DFT (LDA) run on ZrPt₂Ni (I4/mmm) finished: calculated E_gap = 0.00 eV
DFT (r2SCAN) run on Al₃NAs₂ (P3̄m1) finished: enthalpy of formation = -0.22 eV/atom
rVV10 run on C₈H₁₈As₂O₄ (C2/m), at 4 GPa (remark: doubtful) finished: mh* (harmonic average over directions) = 3.037 mₑ
MACE-MPA-0 (machine-learned potential) run on AgAlGeO4 (I-4) finished: enthalpy of formation = -1.90 eV/atom
SevenNet-0 (machine-learned potential) run on Pd₃Au₂AgIn₂ (R3m) finished: single-crystal elastic constant C11 = 163.1 GPa, single-crystal elastic constant C12 = 118.0 GPa, single-crystal elastic constant C13 = 101.0 GPa, single-crystal elastic constant C33 = 176.5 GPa, single-crystal elastic constant C44 = 8.51 GPa
DFT (PBEsol) run on BeMgO₂ (I4̄2d) finished: lowest optical phonon frequency at Γ (imaginary shown as negative) = 303.3 cm⁻¹
SevenNet-l3i5+D3(BJ) (machine-learned potential) run on MgGeN2 (Cm) finished: enthalpy of formation = -0.64 eV/atom
hybrid DFT (HSE06) run on MnCo5Sb (P4/mmm) finished: density of states within about 0.2 eV of the Fermi energy = 0.299 states/eV per atom, spin polarization near EF = -6.12 %, largest single-site spin moment (m_max) = 3.689 μ_B
rVV10 run on C12H16Cl2AuN4O8 (P-1) finished: enthalpy of formation = -0.13 eV/atom
hybrid DFT (HSE06) run on CsHfSb (P4/nmm) finished: calculated E_gap = 0.00 eV
DFT (r2SCAN) run on caesium hexafluoroosmate(V) (R3̄m) finished: atomic volume = 18.4 Å³ per atom
r2SCAN+rVV10 run on NiPd5Si3 (I-4m2), -0.5% uniaxial strain along [100] finished: atomic volume = 14.6 Å³ per atom
AM05 run on Y2Cr2C3 (C2/m) finished: density of states within about 0.2 eV of the Fermi energy = 0.670 states/eV per atom
HSEsol run on Mg₃In₂O₆ (R3m) finished: calculated E_gap = 2.89 eV
rev-vdW-DF2 run on Ti₃S₄Se₂ (P3m1), on the lattice of W3S4Se2 finished: density of states within about 0.2 eV of the Fermi energy = 0.343 states/eV per atom
PBEsol+DMFT run on IrRhNiAg (Cmm2) finished: largest long-lived d-shell local moment in the paramagnetic state = 0.367 μ_B, largest instantaneous d-electron local moment = 1.277 μ_B, ratio of the quasiparticle effective mass to the band mass = 1.505